Simulation summary

| crystal | system | method | remark | (2−/0) CTL below the CBM [eV] |
|---|---|---|---|---|
| (O2)_i in low-density a-InGaZnO4 (ρ = 5.53 g cm⁻³) | at the edge of a void, where it stays an S = 1 O2 molecule at net charge 0, neither O attached to a metal atom | DFT (r2SCAN) | a learned potential made the glass; not checked against measurements, and a related check on crystals missed; one site in one model | 0.43 |